DFT results

r²SCAN predicts that orthorhombic MnSc3C4 (space group Immm) has an enthalpy of formation of -0.55 eV per atom.
r²SCAN predicts that V2FeB2 (space group P4/mbm) has an enthalpy of formation of -0.68 eV per atom.
r²SCAN gives hexagonal Be5Nb (space group P6/mmm) an enthalpy of formation of -0.21 eV per atom.
r²SCAN gives orthorhombic CdAu2Eu2 (space group Immm) an enthalpy of formation of -0.72 eV per atom.
r²SCAN predicts that monoclinic Sn2Pt2Y (space group P21/m) has an enthalpy of formation of -0.87 eV per atom.
r²SCAN+U gives tetragonal FeMgCs2O4 (space group I-4) an enthalpy of formation of -1.86 eV per atom.
r²SCAN+U gives triclinic FeCaF6 (space group P-1) an enthalpy of formation of -2.90 eV per atom.
r²SCAN predicts that monoclinic OsMnN2 (space group Pc) has an enthalpy of formation of 0.02 eV per atom.
r²SCAN gives tetragonal TlF (space group I41/amd) an enthalpy of formation of -1.86 eV per atom. When TlF (Pbcm) is measured, the formation enthalpy is -324.7 kJ/mol (298 K).
GGA-PBE gives hexagonal SnYNa (space group P63/mmc) an enthalpy of formation of -0.50 eV per atom.
r²SCAN+U gives tetragonal MnNi3O4 (space group I4/mmm) an enthalpy of formation of -1.40 eV per atom.
GGA-PBE predicts that cubic SnLu3N (space group Pm-3m) has an enthalpy of formation of -0.97 eV per atom.
r²SCAN+rVV10 gives rhombohedral TiThI6 (space group R-3) an enthalpy of formation of -1.15 eV per atom.
r²SCAN predicts that TaIrSn (space group F-43m) has an enthalpy of formation of -0.62 eV per atom.
r²SCAN+rVV10 predicts that monoclinic Mn3NiLa4O12 (space group C2/m) has an enthalpy of formation of -3.00 eV per atom.
r²SCAN predicts that Pt5AlP (space group P4/mmm) has an enthalpy of formation of -0.66 eV per atom.